β-Si3N4(0001) surface terminated with 6.0 NH2 and 6.0 NH per nm², band of the rock of CH3 bonded to C (mixed with the rock of CH2 bonded to C and N; the lower in wavenumber of 2 such; one mode per cell) at the reacting site before the step N-Hf(NH2)(NEtMe)2* + NH3 → N-Hf(NH2)2(NEtMe)* + HNEtMe (earlier: Hf(NEtMe)4 binds at N-H and loses NEtMe as HNEtMe, then NH3 replaces the grafted group's NEtMe with NH2, releasing HNEtMe), in-plane cell area of 1.5 nm² / r²SCAN+rVV10 / relative contribution of the named vibration to the band: 46 %
a-SiO2 with 4.1 surface OH sites per nm², band of the umbrella of CH3 bonded to C (mixed with the bend of CH bonded to two C and Ru; C-C stretch of CH bonded to two C and Ru; one mode per cell) at the reacting site before the step O-H* + O-Ru(EtCp)* → (O)2Ru* + EtCpH (earlier: Ru(EtCp)(dmpd) binds at O-H and loses dmpd as Hdmpd; dmpd = 2,4-dimethylpentadienyl), in-plane cell area of 1.5 nm² / r²SCAN+rVV10 (remark: one small patch, and a learned potential made the glass) / relative contribution of the named vibration to the band: 39 %